When a-Si0.66La0.24Al0.1O1.83 is calculated with r²SCAN with HSE06's shift (remark: a learned potential made the glass), the refractive index (633 nm) is 1.630.